## Br6 Cs1 Sb1 Sr1(11-20) surface (No. 149), film 3.8 angstroms in thickness
DFT-LDA results
remark: doubtful: the cells may differ in a second way, such as a distortion that only some of them made, so their differences needn't come from the stated change
calculated lowest direct band-gap energy E_dir: 2.177 eV

## Ga2Al (P4/mmm), (001) surface, 12.2 Å film
r²SCAN+D3(BJ) results
remark: doubtful
density of states within about 0.2 eV of the Fermi energy: 0.313 states/eV per atom

## Al1 Nb1 Ru2 (No. 225), Li at the Nb position (LiNb), doped with 25% lithium
GGA-PBEsol results
density of states within about 0.4 eV of the Fermi energy: 0.627 states/eV per atom

## W4MoS6Te4, Br substituting for S (site 2 of 6) in a sheet, 1 in 18
DFT-LDA results
remark: doubtful: it includes the strain energy of another functional's geometry
substitution energy E_sub: 1.5 eV

## Ge1 Hf2 (No. 140), As at the Ge position (AsGe), 1 of 8 replaced
MS0 results
density of states within about 0.4 eV of the Fermi energy: 0.414 states/eV per atom

## Co1 Pd1 Sb4 (No. 14)
MACE-MPA-0 (machine-learned potential) results
θD^el: 245.6 K

## Co1 Ni4 Rh1 Si6 (No. 139)
GGA-PBEsol results
density of states within about 0.4 eV of the Fermi energy: 0.503 states/eV per atom

## Ga1 O2 Tl1 (No. 46)
r²SCAN results
a: 5.781 Å
unit cell dimension b: 8.068 Å
unit cell dimension c: 5.386 Å